DFT results

DFT-PBEsol gives a sheet of SbSeCl an a of 3.913 Å, a unit cell dimension b of 13.45 Å and a vertical distance between the top and bottom atoms of 3.300 Å.
DFT-r2SCAN predicts that Fe₃Co₄Pt [I4/mmm] has an a of 3.988 Å and a c-axis length of 11.98 Å.
r²SCAN+D3(BJ) predicts that substitutional iodine on the sulfur site (IS) (site 6 of 6) in Mo₃ReS₆Te₂ [P1] (1 out of 12) has an a of 3.254 Å, a unit cell dimension b of 5.654 Å, a c-axis length of 13.78 Å, an average of the 3 shortest interatomic distances from the doping site of 2.789 Å and a relative change in mean atomic volume of 3.951 %.
DFT-r2SCAN gives ScRuGa [P6̄2m] an a of 7.129 Å and a c-axis length of 3.313 Å.
DFT-PBEsol gives substitutional gold on the cobalt site (AuCo) in Co₂B [I4/mcm] (1 out of 16) an a of 4.961 Å, a c-axis length of 4.244 Å, an average of the 15 shortest interatomic distances from the doping site of 2.534 Å and a relative change in mean atomic volume of 3.873 %.
DFT-r2SCAN gives LaIrO4 [P21/c] an a of 7.625 Å, a unit cell dimension b of 5.578 Å, a c-axis length of 7.589 Å and a lattice parameter β (conventional cell) of 101.5 degrees.
r²SCAN+D3(BJ) predicts that substitutional tantalum on the vanadium site (Ta_V) in H₂VO₃ [C2/c] (dopant: Ta, 12.5%) has an a of 10.61 Å, a unit cell dimension b of 3.764 Å, a c-axis length of 6.102 Å, a mean nearest-neighbor distance d_NN of the dopant site of 1.823 Å and a relative change in mean atomic volume of 0.671 %.
r²SCAN+rVV10 gives Pb₄SSe₃ [Pmm2] an a of 4.302 Å, a unit cell dimension b of 8.608 Å and a c-axis length of 6.118 Å.
DFT-r2SCAN gives substitutional niobium on the zirconium site (NbZr) in ZrTiZnGa [I4̄m2] (1 out of 8) an a of 4.156 Å, a c-axis length of 7.758 Å, an average of the 12 shortest interatomic distances from the doping site of 2.830 Å and a relative change in mean atomic volume of -0.980 %.
DFT-r2SCAN gives substitutional platinum on the chromium site (PtCr) in CrIr₃ [Pm3̄m] (dopant: Pt, 11.1%) an a of 3.815 Å, an average of the 12 shortest interatomic distances from the doping site of 2.727 Å and a relative change in mean atomic volume of 0.713 %.
r²SCAN+D3(BJ) gives Ga₈Te₃Se₅ [P3m1] an a of 3.880 Å and a c-axis length of 32.73 Å.
DFT-PBEsol gives Bi2Te2S [P-1] an a of 4.309 Å, a unit cell dimension b of 6.237 Å and a c-axis length of 12.01 Å.
DFT-HSE06 predicts that Sr₂ZnPBi [P2₁/m] has an a of 7.705 Å, a unit cell dimension b of 4.498 Å, a c-axis length of 9.446 Å, a crystallographic density D_x of 5.096 g/cm3, a mean NN distance of 2.649 Å and a lattice parameter β (conventional cell) of 106.9 degrees.
DFT-r2SCAN gives CuCr2O4 [Fd-3m] an a of 8.296 Å. Experiment gives it a = 8.35 Å (spinel).
DFT-PBEsol predicts that substitutional tantalum on the titanium site (TaTi) (3-fold site) in Ti₂CoAl [Cm] (1 out of 18) has an a of 4.949 Å, a unit cell dimension b of 2.846 Å, a c-axis length of 8.472 Å, an average of the 3 shortest interatomic distances from the doping site of 2.523 Å and a relative change in mean atomic volume of 0.492 %.
DFT-r2SCAN gives Ni₂CuAl₃ [P2₁/m] an a of 5.013 Å, a unit cell dimension b of 4.083 Å and a c-axis length of 7.083 Å.
DFT-r2SCAN predicts that substitutional arsenic on the silicon site (AsSi) in Ta₄SiSe₈ [F4̄3m] (1 out of 4) has an a of 10.44 Å, an average of the 4 shortest interatomic distances from the doping site of 2.633 Å and a relative change in mean atomic volume of 1.014 %.
DFT-r2SCAN gives Ga₄Al₂N₃P₃ [R3] an a of 6.030 Å and a c-axis length of 17.46 Å.
DFT-r2SCAN predicts that Pb₅SnS₆ [C2/m] has an a of 7.287 Å, a unit cell dimension b of 12.62 Å, a c-axis length of 7.286 Å, a crystallographic density D_x of 7.082 g/cm3, a mean NN distance of 2.949 Å and a lattice parameter β (conventional cell) of 109.5 degrees.
DFT-r2SCAN gives substitutional iron on the niobium site (FeNb) (5-fold site) in gamma-Nb₄N₃ [I4/mmm] (1 out of 20) an a of 4.384 Å, a c-axis length of 8.615 Å, an average of the 5 shortest interatomic distances from the doping site of 2.283 Å and a relative change in mean atomic volume of -0.537 %.
r²SCAN+rVV10 predicts that substitutional tungsten on the arsenic site (WAs) (6-fold site) in α-As₂Te₃ [C2/m] (1 out of 12) has an a of 14.52 Å, a unit cell dimension b of 4.031 Å, a c-axis length of 9.994 Å, an average of the 6 shortest interatomic distances from the doping site of 2.777 Å and a relative change in mean atomic volume of -0.681 %.
DFT-r2SCAN gives BaAuSbTe₃ [P2₁/m] an a of 9.275 Å, a unit cell dimension b of 4.510 Å and a c-axis length of 9.939 Å.
DFT-r2SCAN predicts that substitutional sulfur on the selenium site (SSe) in Pd₅InSe [P4/mmm] (1 out of 4) has an a of 4.038 Å, a c-axis length of 7.023 Å, an average of the 8 shortest interatomic distances from the doping site of 2.495 Å and a relative change in mean atomic volume of -1.100 %.
DFT-r2SCAN gives MgTiPd [P4/nmm] an a of 3.162 Å and a c-axis length of 10.06 Å.
DFT-r2SCAN predicts that substitutional sulfur on the oxygen site (SO) in CdCoC₂O₆ [R3̄] (1 out of 24) has an a of 4.837 Å, a c-axis length of 15.78 Å, a mean nearest-neighbor distance d_NN of the dopant site of 1.716 Å and a relative change in mean atomic volume of 3.342 %.
DFT-r2SCAN predicts that ScZn₂Ga₂ [I4/mmm] has an a of 3.940 Å and a c-axis length of 10.84 Å.
DFT-r2SCAN predicts that Sr₂Au₄AlSn₃ [P4̄m2] has an a of 4.583 Å and a c-axis length of 11.41 Å.
DFT-r2SCAN predicts that Al substituting for Hg (site 1 of 2) in Hg3ZrSe2Br6 [P21/c] (16.7% Al) has an a of 6.928 Å, a unit cell dimension b of 7.434 Å, a c-axis length of 13.95 Å, an average of the 2 shortest interatomic distances from the doping site of 2.525 Å and a relative change in mean atomic volume of -3.968 %.
DFT-r2SCAN gives substitutional indium on the magnesium site (InMg) in MgRhSb [F4̄3m] (1 out of 8) an a of 6.220 Å, an average of the 4 shortest interatomic distances from the doping site of 2.672 Å and a relative change in mean atomic volume of 0.881 %.
DFT-r2SCAN predicts that tetragonal YOCl [P4/nmm] has an a of 3.892 Å, a c-axis length of 6.693 Å, a crystallographic density D_x of 4.598 g/cm3, a mean NN distance of 2.519 Å and a shortest nearest-neighbor distance of 2.243 Å. As measured, it has a = 3.903, c = 6.597 Å (PbFCl type).
DFT-r2SCAN gives ScInN₂ [Pmmm] an a of 3.247 Å, a unit cell dimension b of 4.584 Å and a c-axis length of 9.678 Å.
DFT-r2SCAN gives RhNbO₄ [I4₁md] an a of 6.702 Å, a c-axis length of 5.997 Å, a crystallographic density D_x of 6.405 g/cm3, a mean NN distance of 1.963 Å and a shortest nearest-neighbor distance of 1.914 Å.